Simulation summary

transition-state theory with Eckart tunneling on ωB97M-V//ωB97X-D3(BJ) gives the gas-phase abstraction Rh(EtCp)(cod) + CH3 → Rh(cyclo[C(CHCH3)CHCHCHCH])(cod) + CH4 (cod: 1,5-cyclooctadiene) (remark: not checked against measurements) a high-pressure-limit log₁₀(reaction efficiency per collision) at 100 °C of -9.2, a high-pressure-limit log₁₀(reaction efficiency per collision) at 200 °C of -8.3, a high-pressure-limit log₁₀(reaction efficiency per collision) at 300 °C of -7.6 and a high-pressure-limit log₁₀(reaction efficiency per collision) at 400 °C of -7.1.

transition-state theory with Eckart tunneling on ωB97M-V//ωB97X-D3(BJ) predicts that the gas-phase abstraction Mo(PhMe)2 + H → Mo(cyclo[C(CH2)CHCHCHCHCH])(PhMe) + H2 (remark: not checked against measurements) has a high-pressure-limit log₁₀(reaction efficiency per collision) at 100 °C of -6.1, a high-pressure-limit log₁₀(reaction efficiency per collision) at 200 °C of -5.3, a high-pressure-limit log₁₀(reaction efficiency per collision) at 300 °C of -4.8 and a high-pressure-limit log₁₀(reaction efficiency per collision) at 400 °C of -4.3.

transition-state theory with Eckart tunneling on ωB97M-V//ωB97X-D3(BJ) gives the gas-phase ligand-exchange reaction SiHCl3 + SiH4 → SiH2Cl2 + SiH3Cl (remark: not checked against measurements) a high-pressure-limit log₁₀(reaction efficiency per collision) at 100 °C of -30.3, a high-pressure-limit log₁₀(reaction efficiency per collision) at 200 °C of -24.6, a high-pressure-limit log₁₀(reaction efficiency per collision) at 300 °C of -20.9 and a high-pressure-limit log₁₀(reaction efficiency per collision) at 400 °C of -18.3.

transition-state theory with Eckart tunneling on ωB97M-V//ωB97X-D3(BJ) gives the gas-phase proton-transfer reaction GeHF3 + HF → GeF4 + H2 (remark: this method missed its lab check on rates) a high-pressure-limit log₁₀(reaction efficiency per collision) at 100 °C of -24.8, a high-pressure-limit log₁₀(reaction efficiency per collision) at 200 °C of -20.4, a high-pressure-limit log₁₀(reaction efficiency per collision) at 300 °C of -17.5 and a high-pressure-limit log₁₀(reaction efficiency per collision) at 400 °C of -15.4.

transition-state theory with Eckart tunneling on ωB97M-V//ωB97X-D3(BJ) gives the gas-phase protolysis Ti(N(CH3)2)2Cl2 + HI → Ti(N(CH3)2)2ClI + HCl (remark: this method missed its lab check on rates) a high-pressure-limit log₁₀(reaction efficiency per collision) at 100 °C of -11.4, a high-pressure-limit log₁₀(reaction efficiency per collision) at 200 °C of -9.9, a high-pressure-limit log₁₀(reaction efficiency per collision) at 300 °C of -9.0 and a high-pressure-limit log₁₀(reaction efficiency per collision) at 400 °C of -8.3.

transition-state theory with Eckart tunneling on ωB97M-V//ωB97X-D3(BJ) gives the gas-phase insertion TaH3Cp2 + SiF2 → TaH2(SiHF2)Cp2 (remark: this method missed its lab check on rates; overstated, as the saddle lies below the reactants; may be far slower at low pressure) a high-pressure-limit log₁₀(reaction efficiency per collision) at 100 °C of -4.6, a high-pressure-limit log₁₀(reaction efficiency per collision) at 200 °C of -4.9, a high-pressure-limit log₁₀(reaction efficiency per collision) at 300 °C of -5.0 and a high-pressure-limit log₁₀(reaction efficiency per collision) at 400 °C of -5.1.

transition-state theory with Eckart tunneling on ωB97M-V//ωB97X-D3(BJ) gives the gas-phase abstraction reaction between Al(N(CH3)2)3 and NH2 producing Al(CH3NCH2)(N(CH3)2)2 plus NH3 (remark: in ωB97M-V at 300 °C it's limited by collisions, so only an upper bound; overstated, as the saddle lies below the reactants) a high-pressure-limit log₁₀(reaction efficiency per collision) at 100 °C of 0.0, a high-pressure-limit log₁₀(reaction efficiency per collision) at 200 °C of 0.0, a high-pressure-limit log₁₀(reaction efficiency per collision) at 300 °C of 0.0 and a high-pressure-limit log₁₀(reaction efficiency per collision) at 400 °C of 0.0.

transition-state theory with Eckart tunneling on ωB97M-V//ωB97X-D3(BJ) gives the gas-phase insertion MoCp2Cl2 + SiCl2 → Mo(SiCl3)Cp2Cl (remark: this method missed its lab check on rates; spin-contaminated; may be far slower at low pressure) a high-pressure-limit log₁₀(reaction efficiency per collision) at 100 °C of -8.3, a high-pressure-limit log₁₀(reaction efficiency per collision) at 200 °C of -8.1, a high-pressure-limit log₁₀(reaction efficiency per collision) at 300 °C of -7.9 and a high-pressure-limit log₁₀(reaction efficiency per collision) at 400 °C of -7.7.